Simulation summary

Calculations on monoclinic BaCoTaO5 (space group C2/c) with r²SCAN+U (remark: elastically unstable) yield an elastic constant (C11) of 154 GPa, an elastic constant (C12) of 67.5 GPa, an elastic constant (C13) of 89.2 GPa, an elastic constant (C22) of 260 GPa, an elastic constant (C23) of 96.6 GPa and an elastic constant (C33) of 237 GPa.
Calculations on monoclinic ordered La2Sn0.5Ge0.5 (space group P2_1/m) with r2SCAN yield an elastic constant (C46) of -0.9 GPa.
With r2SCAN, we obtain for Hf3Ni4As4 (space group Pm) an elastic constant (C11) of 225 GPa, an elastic constant (C12) of 102 GPa, an elastic constant (C13) of 101 GPa, an elastic constant (C22) of 234 GPa, an elastic constant (C23) of 114 GPa and an elastic constant (C33) of 266 GPa.
Calculations on Y2PtGa3 (space group Cm) with r2SCAN yield an elastic constant (C46) of 9.8 GPa.